Simulation summary

compound & space group & theory & result \\
\hline
SnZnSeTe & P21/m & rev-vdW-DF2 & ρ 5.856 g cm⁻³; mean nearest-neighbour (NN) spacing 2.642 angstrom; unit cell dimension a 4.980 angstrom; lattice parameter b 4.235 angstrom; cell length c 10.72 angstrom; β (conventional cell) 101.5 degrees \\
Co4RhAl5 intermetallic & P4/mmm & r2SCAN & ρ 6.748 g cm⁻³; mean nearest-neighbour (NN) spacing 2.463 angstrom; unit cell dimension a 2.859 angstrom; cell length c 14.26 angstrom; mean Rh-site bond distance (CN = 12) 2.651 angstrom \\